[r2SCAN molecular dynamics] clean Mo(100) surface after addition of 10.1 F/nm², recoil ejection of F from the surface, outermost surface F, 2-fold coordinated to Mo, one run after a 5.968 eV kick straight out along the normal, lateral cell area 0.79 nm², 0 K: atomic-sphere magnetic moment of the F at t = 7.12 fs = 0.00 μB, atomic-sphere magnetic moment of the F at t = 15.32 fs = 0.00 μB, atomic-sphere magnetic moment of the F at t = 23.57 fs = 0.00 μB, atomic-sphere magnetic moment of the F at t = 35.72 fs = 0.32 μB, atomic-sphere magnetic moment of the F at t = 50.2 fs = 0.45 μB, atomic-sphere magnetic moment of the F at t = 63.61 fs = 0.52 μB
[r2SCAN molecular dynamics] initially bare Al(110), then modified (added F: 1.1 per nm²), recoil ejection of F from the surface, kick along the outward normal to the F atom, which has 1 F-Al bond to the surface and is outermost, 0.90 nm² cell at 0 K, one trajectory after a recoil of 6.581 eV (remark: the fragment may still share charge with the slab where its flight was stopped): atomic-sphere magnetic moment of the F at t = 74.97 fs = 0.44 μB
[r2SCAN molecular dynamics] HF-modified a-InGaZnO4 (6.0 HF per nm² added to the bare surface), recoil ejection of F from the surface, θ = 0° kick along the outward normal to F, 6.129 eV, anchored by 1 F-Zn and 1 F-In bonds, 0.38 Å below the highest atom, 1.16 nm² cell, 0 K, single trajectory (remark: the fragment may still share charge with the slab where its flight was stopped; a learned potential made the glass): atomic-sphere magnetic moment of the F at t = 65.42 fs = 0.38 μB
[r2SCAN molecular dynamics] surface obtained by adding 1.6 HF units per nm² to clean Ge(100) with p(2×2) dimer buckling, recoil ejection of F from the surface, 1.28 nm² slab at 0 K, outermost F with 1 bond to substrate Ge, launched at 5.227 eV along the outward normal, single run: atomic-sphere magnetic moment of the F at t = 7.75 fs = 0.00 μB, atomic-sphere magnetic moment of the F at t = 16.65 fs = 0.00 μB, atomic-sphere magnetic moment of the F at t = 27.15 fs = 0.34 μB, atomic-sphere magnetic moment of the F at t = 40.65 fs = 0.46 μB, atomic-sphere magnetic moment of the F at t = 55.65 fs = 0.51 μB